When one He atom in amorphous CaMgSi2O6 (at one cell's bottleneck, in a ring of 1 Ca, 2 Mg, 3 Si and 6 O atoms, centred 1.65 Å from the nearest atom of the undisturbed glass, closest contact He to Ca 2.12 Å) is calculated with PBE0-D3(BJ) on r2SCAN+rVV10 geometries (remark: not checked against measurements; a learned potential made the glass; bonds of the glass change), the permeation energy barrier ΔE_perm (top of the easiest pathway through the glass, with the free gas as zero) is 0.83 eV and the energy barrier for diffusion along the easiest path through the glass (highest point minus lowest-energy site) is 0.82 eV.
We ran PBE0-D3(BJ) on r2SCAN+rVV10 geometries on one N2 molecule in amorphous Zr₂Al₂O₇ network (at one cell's bottleneck, in a ring of 3 Al, 2 Zr and 5 O atoms, centred 0.52 Å from the nearest atom of the undisturbed glass, closest contact N to O 2.16 Å) (remark: not checked against measurements; a learned potential made the glass; bonds of the glass change; for the intact gas, which may also react with the glass) and found that its permeation energy barrier ΔE_perm (top of the easiest pathway through the glass, with the free gas as zero) is 4.15 eV and its energy barrier for diffusion along the easiest path through the glass (highest point minus lowest-energy site) is 3.18 eV.
When one Kr atom in amorphous Ga₂O₃ network (at one cell's bottleneck, in a ring of 6 Ga and 6 O atoms, centred 1.16 Å from the nearest atom of the undisturbed glass, closest contact Kr to O 2.64 Å) is calculated with r2SCAN on r2SCAN+rVV10 geometries (remark: not checked against measurements; a learned potential made the glass; bonds of the glass change; a lower path may be missing), the permeation energy barrier ΔE_perm (top of the easiest pathway through the glass, with the free gas as zero) is 5.97 eV and the energy barrier for diffusion along the easiest path through the glass (highest point minus lowest-energy site) is 5.10 eV.
We ran PBE0-D3(BJ) on r2SCAN+rVV10 geometries on one Kr atom in amorphous La₂Si₂O₇ network (at one cell's bottleneck, in a ring of 5 La, 1 Si and 6 O atoms, centred 1.79 Å from the nearest atom of the undisturbed glass, closest contact Kr to O 2.61 Å) (remark: not checked against measurements; a learned potential made the glass; bonds of the glass change; the energy may include a settling of the glass; a lower path may be missing) and found that its permeation energy barrier ΔE_perm (top of the easiest pathway through the glass, with the free gas as zero) is 3.79 eV and its energy barrier for diffusion along the easiest path through the glass (highest point minus lowest-energy site) is 3.42 eV.
We ran r2SCAN+rVV10 on one He atom in amorphous In₂O₃ network (at one cell's bottleneck, in a ring of 4 In and 4 O atoms, centred 1.68 Å from the nearest atom of the undisturbed glass, closest contact He to O 2.03 Å) (remark: not checked against measurements; a learned potential made the glass; a lower path may be missing) and found that its permeation energy barrier ΔE_perm (top of the easiest pathway through the glass, with the free gas as zero) is 2.00 eV, its energy barrier for diffusion along the easiest path through the glass (highest point minus lowest-energy site) is 1.53 eV and its ZPE-corrected minus uncorrected permeation barrier is 0.09 eV.